First-principles data

NaGeCl3 in R3c, neutral Ge vacancy, 30-atom cell, from the pure elements by mBEEF (remark: doubtful: it includes the strain energy of another functional's geometry) => formation energy 1.22 eV
Cs5H4Br in C2/m, neutral vacant Cs site (next to 6 H), 30-atom supercell, elemental reference states by DFT-r2SCAN => formation energy 3.02 eV
Sc4CoZnGa2 in R-3m, neutral Co-on-Zn antisite, 32-atom supercell, elemental reference states by DFT-PBEsol => formation energy 0.38 eV
La2CoPdC in P4/mmm, neutral Pd-on-Co antisite, 30-atom supercell, elemental reference states by DFT-r2SCAN => formation energy -0.37 eV
Ba4SrGaAl5 in P-6m2, neutral Ba vacancy (16-fold site), 44-atom cell, from the pure elements by SevenNet-0 (machine-learned potential) => formation energy 0.91 eV
RbScCr2O8 in C2/m, neutral Li interstitial, 36-atom supercell, elemental reference states by DFT-HSE06 => formation energy -2.47 eV
YScAs2O8 in I-4m2, neutral H interstitial, 36-atom supercell, elemental reference states by r2SCAN+rVV10 => formation energy 1.29 eV
Ti5Rh3 in P63/mcm, neutral vacant Rh site, Ti-rich limit, 32-atom supercell by optPBE-vdW => formation energy 1.58 eV
SrRuFeGe2 in I-4m2, neutral vacant Fe site, 25-atom supercell, elemental reference states by DFT-HSE06 (remark: doubtful: it includes the strain energy of another functional's geometry) => formation energy 0.88 eV
SrMg5 in P4/mmm, neutral vacant Sr site, Mg-rich limit, 54-atom supercell by DFT (LDA) (remark: doubtful: it includes the strain energy of another functional's geometry) => formation energy 1.40 eV
LiSr2Fe2N3 in C2/c, neutral vacant Sr site, 32-atom supercell, elemental reference states by MS-PBEl (remark: doubtful: it includes the strain energy of another functional's geometry) => formation energy 2.55 eV
YSc4CuS8 in R3m, neutral vacant Sc site (6-fold site), 28-atom supercell, elemental reference states by r2SCAN+D3(BJ)-ATM => formation energy 8.56 eV
Zr4RhCu3 in R-3m, neutral vacant Cu site (next to 6 Cu and 8 Zr), 32-atom supercell, elemental reference states by PET-OMat-S (machine-learned potential) => formation energy 1.13 eV
Mg2RhAl4Ge2 in C2/m, neutral vacant Ge site, 36-atom supercell, elemental reference states by DFT-HSE06 (remark: doubtful: it includes the strain energy of another functional's geometry) => formation energy 1.75 eV
TiTaCr4 in F-43m, neutral Ti-on-Cr antisite, 24-atom cell, from the pure elements by DFT-PBEsol => formation energy 0.33 eV
Ag6Sn5 in C2/c, neutral vacant Sn site (site 3 of 3), Sn-rich limit, 44-atom supercell by r2SCAN+D3(BJ)-ATM (remark: doubtful: it includes the strain energy of another functional's geometry) => formation energy 0.91 eV
TiMoSeTe3 in P-1, neutral Cu interstitial, 24-atom supercell, elemental reference states by DFT (LDA) (remark: doubtful: it includes the strain energy of another functional's geometry) => formation energy 0.07 eV
LuSi2NbO8 in I-4, neutral vacant Si site (site 2 of 2), 48-atom supercell, elemental reference states by MACE-MPA-0 (machine-learned potential) => formation energy 12.92 eV
Zr4InN in P2/m, neutral Zr interstitial, 24-atom supercell, elemental reference states by rev-vdW-DF2 (remark: doubtful: it includes the strain energy of another functional's geometry) => formation energy 4.60 eV
Co5Se8 in I-4m2, neutral Se-on-Co antisite (4-fold site), 26-atom cell, Se-rich by DFT-r2SCAN => formation energy 1.18 eV
TiRhAl5 in P4/mmm, neutral Ti vacancy, 28-atom cell, from the pure elements by mBEEF (remark: doubtful: it includes the strain energy of another functional's geometry) => formation energy 1.41 eV
Bi4Sb2Se3Te6 in P3m1, neutral Se-on-Te antisite (site 3 of 6), 60-atom supercell, elemental reference states by vdW-DF-cx (remark: doubtful: it includes the strain energy of another functional's geometry) => formation energy -0.12 eV
MgRuSi4 in Fmmm, neutral Si-on-Ru antisite, 24-atom cell, from the pure elements by DFT (LDA) (remark: doubtful: it includes the strain energy of another functional's geometry) => formation energy 4.98 eV
ordered Ge0.5Si0.5O2 in P-421m, neutral Si-on-Ge antisite, 24-atom supercell, elemental reference states by PBEsol+D3 (remark: doubtful: it includes the strain energy of another functional's geometry) => formation energy -2.88 eV